DFT results

At the r2SCAN+SOC level, Co4NiPtGa6 [I4/mmm] (at 15 GPa) shows a DOS within ~0.4 eV of EF of 0.342 states/eV per atom.
At the SOGGA level, trigonal NbTaCN [P31m] shows a DOS within ~0.4 eV of EF of 0.381 states/eV per atom.
According to OFR2, cubic PdSi2 [Fm-3m] has a DOS within ~0.4 eV of EF of 0.291 states/eV per atom.
At the optPBE-vdW level, orthorhombic LaN [Fddd] (on the lattice of LaO) shows a DOS within ~0.4 eV of EF of 0.385 states/eV per atom.
At the PBEsol level, hexagonal Sr2PdAl3 [P-6m2] shows a DOS within ~0.4 eV of EF of 0.624 states/eV per atom, a G_VRH of 22.54 GPa, an E_VRH of 58.07 GPa, an elastic modulus C11 of 99.33 GPa, an elastic modulus C12 of 44.34 GPa and an elastic modulus C13 of 34.68 GPa.
According to vdW-DF-cx, cubic AuCaSb [F-43m] has a DOS within ~0.4 eV of EF of 0.086 states/eV per atom.
According to PBEsol, orthorhombic IrSi2 [Pnnm] has a DOS within ~0.4 eV of EF of 0.339 states/eV per atom, a G_VRH of 85.86 GPa, an E_VRH of 223.0 GPa, a maximum zone-centre phonon frequency ω_max of the modelled cell of 468.0 cm-1, a Poisson's ratio (Hill) of 0.299 and a speed of sound (longitudinal, polycrystalline) of 5.781 km s⁻¹.
According to r²SCAN, ZrNbSn [I4/mmm] has a DOS within ~0.4 eV of EF of 0.575 states/eV per atom.